Simulation summary

[rev-vdW-DF2] one Ta atom replacing one Si atom 1.9 Å under the Si-terminated (011) face of PtSi, axes b < a < c (remark: this method missed its lab check on pure metals): substitution energy (Ta taken from solid Ta, Si returned to solid Si) = 1.73 eV, segregation energy (from the like site 5.1 Å deep, negative if this site is favored) = -0.14 eV
[RPBE on rescaled rev-vdW-DF2 geometries] P substituting for one W atom at a depth of 4.4 Å in W(110) (remark: the same calculation in rev-vdW-DF2 missed its lab check on pure metals): substitution energy (P taken from gaseous PH3 minus 3/2 H2, W returned to solid W) = 1.48 eV
[rev-vdW-DF2] Ta substituting for one Ru atom at a depth of 0.7 Å in Ru(101̄0) (remark: this method missed its lab check on pure metals): substitution energy (Ta taken from solid Ta, Ru returned to solid Ru) = -1.20 eV, segregation energy (from the like site 4.6 Å deep, negative if this site is favored) = -0.45 eV
[r2SCAN+rVV10 on rescaled rev-vdW-DF2 geometries] Si-terminated (112) slab of tetragonal MoSi₂ with Sb substituted at one Si site 0.5 Å below the surface (remark: the same calculation in rev-vdW-DF2 missed its lab check on pure metals): substitution energy (Sb taken from gaseous SbH3 minus 3/2 H2, Si returned to solid Si) = -1.45 eV, segregation energy (from the like site 4.4 Å deep, negative if this site is favored) = -1.92 eV
[rev-vdW-DF2] O in place of one N atom 0.8 Å below the N-terminated ε-TaN(10-11) surface (remark: this method missed its lab check on pure metals): substitution energy (O taken from gaseous H2O minus H2, N returned to gaseous NH3 minus 3/2 H2) = -0.30 eV, segregation energy (from the like site 4.8 Å deep, negative if this site is favored) = -0.83 eV
[BEEF-vdW on rescaled rev-vdW-DF2 geometries] Ta_Cu in CuAl₂(001) (θ phase, Al-terminated, site depth 3.5 Å) (remark: the same calculation in rev-vdW-DF2 missed its lab check on pure metals; a whole plane shifted sideways, so it may depend on the slab's size): substitution energy (Ta taken from solid Ta, Cu returned to solid Cu) = 1.72 eV
[r2SCAN+rVV10 on rescaled rev-vdW-DF2 geometries] Br in place of one Cu atom 5.4 Å below the Cu(100) surface (remark: the same calculation in rev-vdW-DF2 missed its lab check on pure metals): substitution energy (Br taken from gaseous HBr minus ½ H2, Cu returned to solid Cu) = 2.47 eV
[BEEF-vdW on rescaled rev-vdW-DF2 geometries] Al in place of one Rh atom 3.3 Å below the Si-terminated MnP-type RhSi(011) surface, axes b < a < c (remark: the same calculation in rev-vdW-DF2 missed its lab check on pure metals): substitution energy (Al taken from solid Al, Rh returned to solid Rh) = 1.47 eV
[RPBE on rescaled rev-vdW-DF2 geometries] P_Co in CoSi₂(110) (Co/Si-terminated, site depth 1.9 Å) (remark: the same calculation in rev-vdW-DF2 missed its lab check on pure metals): substitution energy (P taken from gaseous PH3 minus 3/2 H2, Co returned to ferromagnetic solid Co) = 1.61 eV, segregation energy (from the like site 3.8 Å deep, negative if this site is favored) = -0.12 eV
[r2SCAN+rVV10 on rescaled rev-vdW-DF2 geometries] Hf substituting for one Rh atom at a depth of 4.3 Å in Rh(111) (remark: the same calculation in rev-vdW-DF2 missed its lab check on pure metals; the slab may have a lower magnetic state): substitution energy (Hf taken from solid Hf, Rh returned to solid Rh) = -2.57 eV
[r2SCAN+rVV10 on rescaled rev-vdW-DF2 geometries] P_Ti defect at a depth of 4.6 Å in Si/Ti-terminated C54-TiSi₂(131), axes a < b < c (remark: the same calculation in rev-vdW-DF2 missed its lab check on pure metals): substitution energy (P taken from gaseous PH3 minus 3/2 H2, Ti returned to solid Ti) = 3.88 eV
[rev-vdW-DF2] O substituting for one Pd atom at a depth of 3.9 Å in Pd(100), O relaxes off the site (remark: this method missed its lab check on pure metals): substitution energy (O taken from gaseous H2O minus H2, Pd returned to solid Pd) = 3.32 eV
[r2SCAN+rVV10 on rescaled rev-vdW-DF2 geometries] one N atom replacing one Si atom 0.4 Å under the Si-terminated (101̄2) face of NbSi₂, N relaxes off the site (remark: the same calculation in rev-vdW-DF2 missed its lab check on pure metals): substitution energy (N taken from gaseous NH3 minus 3/2 H2, Si returned to solid Si) = 1.21 eV, segregation energy (from the like site 4.1 Å deep, negative if this site is favored) = -2.03 eV
[BEEF-vdW on rescaled rev-vdW-DF2 geometries] Al substituting for one Mo atom 2.3 Å beneath the stepped Mo(321) surface (remark: the same calculation in rev-vdW-DF2 missed its lab check on pure metals): substitution energy (Al taken from solid Al, Mo returned to solid Mo) = -0.50 eV, segregation energy (from the like site 4.0 Å deep, negative if this site is favored) = 0.03 eV
[BEEF-vdW on rescaled rev-vdW-DF2 geometries] one Mo atom replacing one Si atom 1.9 Å under the Si-terminated (101̄2) face of TaSi₂ (remark: the same calculation in rev-vdW-DF2 missed its lab check on pure metals): substitution energy (Mo taken from solid Mo, Si returned to solid Si) = 1.82 eV, segregation energy (from the like site 4.2 Å deep, negative if this site is favored) = -0.29 eV
[r2SCAN] W-site Mo in amorphous W₅₀Si₂₀N₃₀, mean over sites (remark: not checked against measurements; a learned potential made the glass): substitution energy (against bulk Mo and bulk W) = -0.32 eV
[RPBE on rescaled rev-vdW-DF2 geometries] substitutional Zn at the Si site 0.6 Å below the Co/Si-terminated CoSi(100) surface (remark: the same calculation in rev-vdW-DF2 missed its lab check on pure metals; the clean slab may be magnetic): substitution energy (Zn taken from solid Zn, Si returned to solid Si) = 1.00 eV
[rev-vdW-DF2] I in place of one Al atom 2.1 Å below the Al/Ni-terminated NiAl(110) surface (remark: this method missed its lab check on pure metals): substitution energy (I taken from gaseous HI minus ½ H2, Al returned to solid Al) = 4.08 eV, segregation energy (from the like site 4.2 Å deep, negative if this site is favored) = -0.30 eV
[r2SCAN] Ru-site Ir in amorphous Ru₄₆W₂₈N₂₆, mean over sites (remark: not checked against measurements; a learned potential made the glass; only 2 sites gave a value): substitution energy (against bulk Ir and bulk Ru) = 0.02 eV
[RPBE on rescaled rev-vdW-DF2 geometries] single O-for-Si substitution 3.1 Å beneath the terminating Ni layer of δ-Ni₂Si(100), axes b < a < c, O relaxes off the site (remark: the same calculation in rev-vdW-DF2 missed its lab check on pure metals; the clean slab may be magnetic): substitution energy (O taken from gaseous H2O minus H2, Si returned to solid Si) = 4.11 eV
[BEEF-vdW on rescaled rev-vdW-DF2 geometries] S in place of one Si atom 1.5 Å below the Si-terminated IrSi(011) surface, axes b < a < c, S relaxes off the site (remark: the same calculation in rev-vdW-DF2 missed its lab check on pure metals): substitution energy (S taken from gaseous H2S minus H2, Si returned to solid Si) = 1.31 eV
[rev-vdW-DF2] Cl in place of one Sc atom 2.6 Å below the Al/Sc-terminated Al3Sc(111) surface, Cl relaxes off the site (remark: this method missed its lab check on pure metals): substitution energy (Cl taken from gaseous HCl minus ½ H2, Sc returned to solid Sc) = 2.79 eV, segregation energy (from the like site 4.9 Å deep, negative if this site is favored) = -1.21 eV
[r2SCAN+rVV10 on rescaled rev-vdW-DF2 geometries] Cl in place of one Ti atom 1.3 Å below the Al-terminated Al3Ti(110) surface, Cl relaxes off the site (remark: the same calculation in rev-vdW-DF2 missed its lab check on pure metals; metastable, as the impurity lies lower away from the site): substitution energy (Cl taken from gaseous HCl minus ½ H2, Ti returned to solid Ti) = 1.92 eV, segregation energy (from the like site 4.0 Å deep, negative if this site is favored) = -1.57 eV
[r2SCAN+rVV10 on rescaled rev-vdW-DF2 geometries] Si-terminated (112) slab of tetragonal WSi₂ with Sb substituted at one Si site 2.5 Å below the surface (remark: the same calculation in rev-vdW-DF2 missed its lab check on pure metals; metastable, as a structure with a displaced host atom lies lower): substitution energy (Sb taken from gaseous SbH3 minus 3/2 H2, Si returned to solid Si) = 1.02 eV, segregation energy (from the like site 4.4 Å deep, negative if this site is favored) = 0.29 eV